First-principles data

tetragonal Ti₅CoGa₄ in P4/mmm was studied in r2SCAN + spin-orbit coupling, where its orbital moment μ_L of Co for spins parallel to the a axis equals 0.039 Bohr magnetons.
An Al dopant on a Sn site in tetragonal Ba₄Sn₃O₁₀ in I4/mmm (site 2a at 0 0 0, in the growth that favours it most) was studied in r2SCAN with HSE06 band edges, where its E_f(q = 0, E_F = E_VBM) equals 1.95 eV.